DFT results

[vdW-DF-cx] ordered Sc₀.₇₅Ga₀.₂₅N (Pm), antimony atom occupying a nitrogen lattice site (next to 5 Sc), 1 in 16 (remark: doubtful: it includes the strain energy of another functional's geometry): substitution energy = 6.4 eV
[MACE-MPA-0 (machine-learned potential)] SrAg₄PbO₄ (C2), nitrogen atom occupying an oxygen lattice site (3-fold site), 1 in 12: substitution energy = 3.6 eV